Simulation summary

TM predicts that Y3SiC (Pm-3m) has an enthalpy of formation of -0.6 eV/atom.